Simulation summary

Sb cluster with 2 atoms on Rh(111), lowest form found, unreacted with the surface | DFT-PBEsol (remark: the same calculation in r2SCAN+rVV10 missed its lab check) | E$_{b}$ = [n E$_{adatom}$/slab − E$_{cluster}$/slab − (n − 1) E$_{slab}$]/n: 0.01 eV | detachment energy of one atom to an isolated adatom: 0.02 eV | average binding energy per atom of the supported cluster, free-atom reference (positive = bound): 5.01 eV
Mn cluster with 6 atoms on Cu(100), lowest form found, unreacted with the surface | DFT-PBEsol (remark: the same calculation in r2SCAN+rVV10 missed its lab check; a larger cell may hold a lower, longer shape) | E$_{b}$ = [n E$_{adatom}$/slab − E$_{cluster}$/slab − (n − 1) E$_{slab}$]/n: 0.51 eV | detachment energy of one atom to an isolated adatom: 0.80 eV | average binding energy per atom of the supported cluster, free-atom reference (positive = bound): 3.56 eV | energy to split into supported clusters of 4 and 2 atoms: 0.91 eV | energy to split into supported clusters of 3 and 3 atoms: 1.20 eV
a 2-atom Ir cluster on Si(111), with one H on each top Si atom, lowest form found, including any reaction with the surface | DFT-PBEsol (remark: the same calculation in r2SCAN+rVV10 missed its lab check; an atom lies within the surface; it reacts with the surface, and a lower structure may well be missing) | E$_{b}$ = [n E$_{adatom}$/slab − E$_{cluster}$/slab − (n − 1) E$_{slab}$]/n: 0.50 eV | ΔE per atom relative to bulk metal: 1.17 eV
a 3-atom Fe cluster on monolayer WS2, lowest form found, unreacted with the surface | r2SCAN+rVV10 (remark: this method missed its lab check; rests on an intact structure that is metastable against reacting with the surface; the flat form isn't level) | E$_{b}$ = [n E$_{adatom}$/slab − E$_{cluster}$/slab − (n − 1) E$_{slab}$]/n: 0.59 eV | detachment energy of one atom to an isolated adatom: 1.31 eV | ΔE per atom relative to bulk metal: 2.65 eV | average binding energy per atom of the supported cluster, free-atom reference (positive = bound): 2.24 eV
Fe cluster with 5 atoms on Ag(111), lowest form found, unreacted with the surface | r2SCAN+rVV10 (remark: this method missed its lab check) | E$_{b}$ = [n E$_{adatom}$/slab − E$_{cluster}$/slab − (n − 1) E$_{slab}$]/n: 0.91 eV | detachment energy of one atom to an isolated adatom: 1.51 eV | ΔE per atom relative to bulk metal: 1.55 eV | average binding energy per atom of the supported cluster, free-atom reference (positive = bound): 3.34 eV | energy to split into supported clusters of 3 and 2 atoms: 2.18 eV
Mg_4 cluster adsorbed on the α-cristobalite SiO$_{2}$(101) surface at a coverage of 4.9 single silanols/nm², lowest form found, unreacted with the surface | HSE06+D3(BJ)//r2SCAN+rVV10 (remark: the same calculation in r2SCAN+rVV10 missed its lab check) | E$_{b}$ = [n E$_{adatom}$/slab − E$_{cluster}$/slab − (n − 1) E$_{slab}$]/n: 0.32 eV | average binding energy per atom of the supported cluster, free-atom reference (positive = bound): 0.63 eV | energy to split into supported clusters of 2 and 2 atoms: 1.02 eV
Fe cluster with 2 atoms on a free-standing MoS$_{2}$ single layer containing V_S at one in 16 top S sites, lowest form found, unreacted with the surface | rev-vdW-DF2 (remark: the same calculation in r2SCAN+rVV10 missed its lab check; each separated part has a vacancy of its own; its magnetic state differs between methods) | E$_{b}$ = [n E$_{adatom}$/slab − E$_{cluster}$/slab − (n − 1) E$_{slab}$]/n: -0.30 eV | detachment energy of one atom to an isolated adatom: -0.61 eV
Mg_4 supported on single-layer h-BN, lowest form found, unreacted with the surface | rev-vdW-DF2 (remark: the same calculation in r2SCAN+rVV10 missed its lab check; a larger cell may hold a lower, longer shape) | E$_{b}$ = [n E$_{adatom}$/slab − E$_{cluster}$/slab − (n − 1) E$_{slab}$]/n: 0.22 eV | detachment energy of one atom to an isolated adatom: 0.55 eV | ΔE per atom relative to bulk metal: 1.01 eV | average binding energy per atom of the supported cluster, free-atom reference (positive = bound): 0.37 eV | energy to split into supported clusters of 2 and 2 atoms: 0.75 eV
a 5-atom Mg cluster on bare ZrN(100), lowest form found, unreacted with the surface | DFT-PBEsol (remark: the same calculation in r2SCAN+rVV10 missed its lab check; a larger cell may hold a lower, longer shape) | E$_{b}$ = [n E$_{adatom}$/slab − E$_{cluster}$/slab − (n − 1) E$_{slab}$]/n: 0.49 eV | ΔE per atom relative to bulk metal: 0.15 eV | average binding energy per atom of the supported cluster, free-atom reference (positive = bound): 1.56 eV | energy to split into supported clusters of 3 and 2 atoms: 1.09 eV
Sn_2 cluster on the bare WC(0001) surface with W as the outermost layer, lowest form found, unreacted with the surface | DFT-PBEsol (remark: the same calculation in r2SCAN+rVV10 missed its lab check) | E$_{b}$ = [n E$_{adatom}$/slab − E$_{cluster}$/slab − (n − 1) E$_{slab}$]/n: 0.30 eV | detachment energy of one atom to an isolated adatom: 0.59 eV
a 2-atom Ta cluster on bare rutile TiO2(110), lowest form found, unreacted with the surface | r2SCAN+rVV10 (remark: this method missed its lab check; rests on an intact structure that is metastable against reacting with the surface; depends on the slab's thickness) | E$_{b}$ = [n E$_{adatom}$/slab − E$_{cluster}$/slab − (n − 1) E$_{slab}$]/n: 0.88 eV | detachment energy of one atom to an isolated adatom: 1.75 eV | ΔE per atom relative to bulk metal: 1.92 eV | average binding energy per atom of the supported cluster, free-atom reference (positive = bound): 6.38 eV
adsorbed ruthenium cluster of 3 atoms on clean GaN(10$\bar{1}$0), lowest form found, unreacted with the surface | DFT-PBEsol (remark: the same calculation in r2SCAN+rVV10 missed its lab check; the intact adatom is only metastable; the flat form isn't level) | E$_{b}$ = [n E$_{adatom}$/slab − E$_{cluster}$/slab − (n − 1) E$_{slab}$]/n: 1.17 eV | detachment energy of one atom to an isolated adatom: 1.11 eV
cluster of 6 Zn atoms on adsorbate-free tetragonal W$_{2}$N(001) isostructural with β-Mo$_{2}$N, lowest form found, unreacted with the surface | DFT-PBEsol (remark: the same calculation in r2SCAN+rVV10 missed its lab check; the surface is metastable, as it has a lower form) | E$_{b}$ = [n E$_{adatom}$/slab − E$_{cluster}$/slab − (n − 1) E$_{slab}$]/n: 0.02 eV | detachment energy of one atom to an isolated adatom: -0.27 eV | ΔE per atom relative to bulk metal: -0.45 eV | average binding energy per atom of the supported cluster, free-atom reference (positive = bound): 2.03 eV | energy to split into supported clusters of 4 and 2 atoms: 0.64 eV | energy to split into supported clusters of 3 and 3 atoms: 0.61 eV
Ag_2 on clean Ge(100)-p(2×2) with buckled dimers, lowest form found, unreacted with the surface | rev-vdW-DF2 (remark: the same calculation in r2SCAN+rVV10 missed its lab check; may include a change of the surface itself) | E$_{b}$ = [n E$_{adatom}$/slab − E$_{cluster}$/slab − (n − 1) E$_{slab}$]/n: 0.10 eV | detachment energy of one atom to an isolated adatom: 0.20 eV
4-atom Mn cluster on θ-TaN(0001) with a full layer of NH in the sites of the next N, lowest form found, unreacted with the surface | r2SCAN+rVV10 (remark: this method missed its lab check; rests on an intact structure that is metastable against reacting with the surface; the program warned about an electronic state; the slab's magnetism may be an artefact; an idealized termination) | E$_{b}$ = [n E$_{adatom}$/slab − E$_{cluster}$/slab − (n − 1) E$_{slab}$]/n: -0.27 eV | detachment energy of one atom to an isolated adatom: 0.29 eV | average binding energy per atom of the supported cluster, free-atom reference (positive = bound): 2.36 eV | energy to split into supported clusters of 2 and 2 atoms: 0.10 eV
3-atom magnesium cluster supported on bare β-Si$_{3}$N$_{4}$(0001), lowest form found, unreacted with the surface | r2SCAN+rVV10 (remark: this method missed its lab check; the intact adatom is only metastable; the surface is metastable, as it has a lower form) | E$_{b}$ = [n E$_{adatom}$/slab − E$_{cluster}$/slab − (n − 1) E$_{slab}$]/n: -0.18 eV | detachment energy of one atom to an isolated adatom: -0.31 eV
Zn_n cluster (n = 3) on a 4H-SiC(0001) slab with all top Si atoms singly H-terminated, lowest form found, unreacted with the surface | DFT-PBEsol (remark: the same calculation in r2SCAN+rVV10 missed its lab check) | E$_{b}$ = [n E$_{adatom}$/slab − E$_{cluster}$/slab − (n − 1) E$_{slab}$]/n: 0.24 eV | detachment energy of one atom to an isolated adatom: 0.55 eV | ΔE per atom relative to bulk metal: 1.30 eV | average binding energy per atom of the supported cluster, free-atom reference (positive = bound): 0.28 eV
cluster of 2 zinc atoms on hydroxylated monoclinic HfO$_{2}$($\bar{1}$11) with terminal and bridging OH densities of 2.3 and 2.3 per nm², lowest form found, unreacted with the surface | DFT-PBEsol (remark: the same calculation in r2SCAN+rVV10 missed its lab check) | E$_{b}$ = [n E$_{adatom}$/slab − E$_{cluster}$/slab − (n − 1) E$_{slab}$]/n: 0.06 eV | detachment energy of one atom to an isolated adatom: 0.13 eV | ΔE per atom relative to bulk metal: 1.20 eV | average binding energy per atom of the supported cluster, free-atom reference (positive = bound): 0.38 eV
Ta_2 on clean NiSi(010) (space group Pnma, b shortest), lowest form found, including any reaction with the surface | RPBE (remark: the same calculation in r2SCAN+rVV10 missed its lab check; may include a change of the surface itself; it reacts with the surface, and a lower structure may well be missing; the thin slab distorts; the surface is metastable, as it has a lower form) | E$_{b}$ = [n E$_{adatom}$/slab − E$_{cluster}$/slab − (n − 1) E$_{slab}$]/n: 0.37 eV | ΔE per atom relative to bulk metal: 0.14 eV
a 2-atom Bi cluster on bare TaC(100), lowest form found, unreacted with the surface | RPBE (remark: the same calculation in r2SCAN+rVV10 missed its lab check) | E$_{b}$ = [n E$_{adatom}$/slab − E$_{cluster}$/slab − (n − 1) E$_{slab}$]/n: -0.15 eV | detachment energy of one atom to an isolated adatom: -0.29 eV | average binding energy per atom of the supported cluster, free-atom reference (positive = bound): 2.12 eV